* tetragonal Sr2CoN2 (I4/mmm): r²SCAN rms displacement at 298 K (Sr, c) 0.081 Å, rms displacement at 298 K (Sr, perpendicular to c) 0.083 Å, rms displacement at 298 K (Co, c) 0.073 Å, rms displacement at 298 K (Co, perpendicular to c) 0.092 Å, rms displacement at 298 K (N, c) 0.079 Å, rms displacement at 298 K (N, perpendicular to c) 0.098 Å
* trigonal SrAg2Se2 (P-3m1): r2SCAN+rVV10 rms displacement at 298 K (Ag, c) 0.145 Å, rms displacement at 298 K (Ag, perpendicular to c) 0.154 Å, rms displacement at 298 K (Sr, c) 0.110 Å, rms displacement at 298 K (Sr, perpendicular to c) 0.105 Å, rms displacement at 298 K (Se, c) 0.106 Å, rms displacement at 298 K (Se, perpendicular to c) 0.108 Å
* tetragonal ZrNi2Si2 (I4/mmm): r²SCAN rms displacement at 298 K (Zr, c) 0.071 Å, rms displacement at 298 K (Zr, perpendicular to c) 0.065 Å, rms displacement at 298 K (Ni, c) 0.074 Å, rms displacement at 298 K (Ni, perpendicular to c) 0.067 Å, rms displacement at 298 K (Si, c) 0.066 Å, rms displacement at 298 K (Si, perpendicular to c) 0.067 Å
* BaLaCuSe2S (Cmcm): r2SCAN+rVV10 rms displacement at 298 K (Cu, a) 0.179 Å, rms displacement at 298 K (Cu, b) 0.123 Å, rms displacement at 298 K (Cu, c) 0.107 Å, rms displacement at 298 K (Se, a) 0.091 Å, rms displacement at 298 K (Se, b) 0.095 Å, rms displacement at 298 K (Se, c) 0.103 Å
* orthorhombic Sc4GeTe3 (Cmmm): r²SCAN rms displacement at 298 K (Te, a) 0.087 Å, rms displacement at 298 K (Te, b) 0.089 Å, rms displacement at 298 K (Te, c) 0.088 Å
* rhombohedral Cu3TaTeS3 (R3m): r²SCAN rms displacement at 298 K (Cu, c) 0.115 Å, rms displacement at 298 K (Cu, perpendicular to c) 0.121 Å, rms displacement at 298 K (Ta, c) 0.076 Å, rms displacement at 298 K (Ta, perpendicular to c) 0.078 Å, rms displacement at 298 K (Te, c) 0.084 Å, rms displacement at 298 K (Te, perpendicular to c) 0.105 Å
* orthorhombic ZrP2S7 (Fddd): r2SCAN+rVV10 rms displacement at 298 K (S, a) 0.129 Å, rms displacement at 298 K (S, b) 0.119 Å, rms displacement at 298 K (S, c) 0.108 Å
* monoclinic Rb3BS3 (P2_1/c): r2SCAN+rVV10 rms displacement at 298 K (Rb, a) 0.190 Å, rms displacement at 298 K (Rb, b) 0.159 Å, rms displacement at 298 K (Rb, c) 0.159 Å, rms displacement at 298 K (B, a) 0.153 Å, rms displacement at 298 K (B, b) 0.128 Å, rms displacement at 298 K (B, c) 0.124 Å
* trigonal CoPdTeO6 (P-31c): r2SCAN+U rms displacement at 298 K (O, c) 0.077 Å, rms displacement at 298 K (O, perpendicular to c) 0.072 Å
* tetragonal BaSrMg2Si2 (P4mm): r²SCAN rms displacement at 298 K (Ba, c) 0.101 Å, rms displacement at 298 K (Ba, perpendicular to c) 0.102 Å, rms displacement at 298 K (Sr, c) 0.116 Å, rms displacement at 298 K (Sr, perpendicular to c) 0.110 Å, rms displacement at 298 K (Mg, c) 0.104 Å, rms displacement at 298 K (Mg, perpendicular to c) 0.099 Å
* orthorhombic CuHg2AlTe4 (Pmn2_1): r2SCAN+rVV10 rms displacement at 298 K (Al, a) 0.123 Å, rms displacement at 298 K (Al, b) 0.122 Å, rms displacement at 298 K (Al, c) 0.118 Å, rms displacement at 298 K (Te, a) 0.127 Å, rms displacement at 298 K (Te, b) 0.125 Å, rms displacement at 298 K (Te, c) 0.121 Å
* orthorhombic Sc2TeS2 (Immm): r2SCAN+rVV10 rms displacement at 298 K (S, a) 0.090 Å, rms displacement at 298 K (S, b) 0.073 Å, rms displacement at 298 K (S, c) 0.102 Å
* monoclinic Mn2PdO6 (C2/m): r2SCAN+U+rVV10 rms displacement at 298 K (O, a) 0.081 Å, rms displacement at 298 K (O, b) 0.069 Å, rms displacement at 298 K (O, c) 0.084 Å
* monoclinic LiH3As2O7 (C2/m): r²SCAN rms displacement at 298 K (As, a) 0.086 Å, rms displacement at 298 K (As, b) 0.091 Å, rms displacement at 298 K (As, c) 0.084 Å, rms displacement at 298 K (O, a) 0.116 Å, rms displacement at 298 K (O, b) 0.111 Å, rms displacement at 298 K (O, c) 0.109 Å
* monoclinic ScAsO3 (C2/c): r²SCAN rms displacement at 298 K (O, a) 0.088 Å, rms displacement at 298 K (O, b) 0.091 Å, rms displacement at 298 K (O, c) 0.085 Å
* rhombohedral beryllium telluride (BeTe) (R-3m): r2SCAN+rVV10 rms displacement at 298 K (Be, c) 0.156 Å, rms displacement at 298 K (Be, perpendicular to c) 0.111 Å, rms displacement at 298 K (Te, c) 0.138 Å, rms displacement at 298 K (Te, perpendicular to c) 0.098 Å
* monoclinic sodium trititanate (Na2Ti3O7) (P2_1/m): r²SCAN rms displacement at 298 K (Na, a) 0.123 Å, rms displacement at 298 K (Na, b) 0.139 Å, rms displacement at 298 K (Na, c) 0.211 Å, rms displacement at 298 K (Ti, a) 0.074 Å, rms displacement at 298 K (Ti, b) 0.065 Å, rms displacement at 298 K (Ti, c) 0.073 Å
* orthorhombic YIrGe2 (Immm): r²SCAN rms displacement at 298 K (Y, a) 0.080 Å, rms displacement at 298 K (Y, b) 0.081 Å, rms displacement at 298 K (Y, c) 0.081 Å, rms displacement at 298 K (Ir, a) 0.068 Å, rms displacement at 298 K (Ir, b) 0.059 Å, rms displacement at 298 K (Ir, c) 0.068 Å
* Sr2GdMoO6 (P21/c): r2SCAN+U rms displacement at 298 K (Sr, a) 0.086 Å, rms displacement at 298 K (Sr, b) 0.089 Å, rms displacement at 298 K (Sr, c) 0.091 Å, rms displacement at 298 K (Gd, a) 0.066 Å, rms displacement at 298 K (Gd, b) 0.065 Å, rms displacement at 298 K (Gd, c) 0.068 Å
* K2P3 (Fmmm): r2SCAN+rVV10 rms displacement at 298 K (K, a) 0.154 Å, rms displacement at 298 K (K, b) 0.140 Å, rms displacement at 298 K (K, c) 0.157 Å, rms displacement at 298 K (P, a) 0.124 Å, rms displacement at 298 K (P, b) 0.165 Å, rms displacement at 298 K (P, c) 0.132 Å
* orthorhombic ditungsten carbide: r²SCAN rms displacement at 298 K (W, a) 0.051 Å, rms displacement at 298 K (W, b) 0.054 Å, rms displacement at 298 K (W, c) 0.052 Å, rms displacement at 298 K (C, a) 0.062 Å, rms displacement at 298 K (C, b) 0.057 Å, rms displacement at 298 K (C, c) 0.057 Å
* trigonal BiPtSbO6 (P-31c): r²SCAN rms displacement at 298 K (Bi, c) 0.074 Å, rms displacement at 298 K (Bi, perpendicular to c) 0.076 Å, rms displacement at 298 K (Pt, c) 0.067 Å, rms displacement at 298 K (Pt, perpendicular to c) 0.053 Å, rms displacement at 298 K (Sb, c) 0.072 Å, rms displacement at 298 K (Sb, perpendicular to c) 0.056 Å
* trigonal AgZnAlF6 (P-31c): r²SCAN rms displacement at 298 K (F, c) 0.148 Å, rms displacement at 298 K (F, perpendicular to c) 0.127 Å
* TbWB4 (Pbam): r²SCAN rms displacement at 298 K (B, a) 0.058 Å, rms displacement at 298 K (B, b) 0.058 Å, rms displacement at 298 K (B, c) 0.063 Å